Simulation summary

[HSE06 hybrid DFT] wurtzite zinc oxide (No. 186), missing Zn atom (VZn), charge +1, spin 3/2, about C3v symmetry, nucleus: Zn with 4 O at 1.96 to 1.98 Å, 3.58 Å from the atom with the most spin, mean of 3 alike (remark: the isotropic part lacks core polarization): isotropic ⁶⁷Zn hyperfine coupling a = -0.63 MHz, axial ⁶⁷Zn hyperfine coupling b (A∥ = a + 2b) = 0.05 MHz
[r2SCAN on HSE06 geometries] InGaZnO4 (P2/m), Sn on In's site next to a vacancy of In, Ga and Zn ordered in rows, charge -1, spin 1/2, on the In site with 6 O at a mean 2.19 Å and the In site with 6 O at a mean 2.19 Å, about C1 symmetry, nucleus: Zn with 5 O at 1.97 to 2.20 Å, 2.02 Å from the atom with the most spin (remark: the isotropic part lacks core polarization): isotropic ⁶⁷Zn hyperfine coupling a = -26.1 MHz, axial ⁶⁷Zn hyperfine coupling b (A∥ = a + 2b) = 3.96 MHz